DFT results

rhombohedral NiF3 in No. 148 | RPBE//rev-vdW-DF2 (remark: not checked against measurements; open d shells are described poorly without a U) | Gibbs free energy of formation at 200 °C from solid Ni and F2 gas at 1 bar (harmonic approximation): -1.153 eV per atom | Gibbs free energy of formation at 300 °C from solid Ni and F2 gas at 1 bar (harmonic approximation): -1.091 eV per atom | Gibbs free energy of formation at 400 °C from solid Ni and F2 gas at 1 bar (harmonic approximation): -1.029 eV per atom
non-crystalline In-Zn oxide of metal composition In:Zn = 1:3, O atom (bonded to 4 Zn at 1.89 to 2.08 Å), defect-free, quenched sample 2 | r2SCAN (remark: such values missed their lab check; a learned potential made the glass) | ¹⁷O QCC (C_Q): -1.87 MHz | asymmetry parameter η of the electric field gradient tensor: 0.70
Ir(111), with a quarter layer of O in fcc hollows (2×2), N atom (in C6H19N3Si; bonded to H, 2 C and Si) of reacted SiH(NMe2)3 (rearranged), coverage 0.98 per nm² | r2SCAN ΔSCF on r2SCAN+rVV10 geometries (remark: not checked against measurements; other products may be lower; the hole is probably overscreened in this small cell) | chemical shift ΔEb of the N 1s core level, vacuum-referenced by adding the adsorbate-free surface's work function, relative to N bound to 2 C and Si in an isolated HSi(NMe2)3 molecule: 2.76 eV | final-state (screening) part of the N 1s shift (relative to N bonded to 2 C and Si in gaseous SiH(NMe2)3, after adding the adsorbate-free surface's work function): -2.14 eV
gaseous PtOBr2, name: dibromooxoplatinum | ωB97M-V//ωB97X-D3(BJ) (remark: a ground state's spin is unsure) | 2S+1 (ground state): 3
CoSi(100) (Co/Si-terminated) with an acac adlayer, 1.56 nm² cell, acac: acetylacetonate | rev-vdW-DF2 | work function at a coverage of 0.6 per nm²: 4.38 eV | mean Bader partial charge summed over each adsorbate, at 0.6 adsorbates per square nanometer: -1.43 e | work function at a coverage of 1.3 per nm²: 4.11 eV | mean Bader partial charge summed over each adsorbate, at 1.3 adsorbates per square nanometer: -1.46 e | work function at a coverage of 1.9 per nm²: 3.97 eV | mean Bader partial charge summed over each adsorbate, at 1.9 adsorbates per square nanometer: -1.53 e
4H-SiC, rhodium substitutional on silicon (Rh_Si), on the hexagonal site of Si, net spin 0 μB at charge +1 and 1 μB at charge 0 | DD-r2SCAN (remark: such barriers missed their lab check, and real ones can be far lower) | Marcus barrier height for electron trapping at the defect with charge +1: 1.67 eV | height of the crossing point above the initial-state minimum in the configuration coordinate diagram, hole capture at q = 0: 1.78 eV | Marcus barrier for hole capture in charge state 0: 1.43 eV
cubic GaN in No. 216, Ga-site Mn at the (111) ISF, charge -1 | HSE06 on r2SCAN geometries (remark: not checked against measurements) | dopant segregation energy at the site closest to the fault plane, taken from the side of the polar fault with the lower dopant energy, negative values meaning segregation is favored: 0.115 eV | dopant segregation energy at the most favorable site near the fault, taken from the side of the polar fault with the lower dopant energy, negative values meaning segregation is favored: -0.013 eV
boron outdiffusion at the ruthenium (0001) surface, 1.7 B atoms/nm², from its most stable site 2.15 to 4.3 Å deep to that up to 2.15 Å deep | rev-vdW-DF2 + harmonic transition-state theory (remark: not checked against measurements) | base-10 logarithm of the rate constant in s⁻¹ at 200 °C: -9.0 | base-10 logarithm of the rate constant in s⁻¹ at 300 °C: -5.1 | base-10 logarithm of the rate constant in s⁻¹ at 400 °C: -2.4